Simulation summary

According to r²SCAN, Ge at the Σ3 (112)[1-10] symmetric tilt grain boundary in bcc W (substituting on the most open W site, one solute atom per 0.74 nm²) (remark: this method missed its lab check) has an E$_{seg}$ vs. substitutional solute in bulk W (E$_{seg}$ < 0: segregation favored) of -0.11 eV.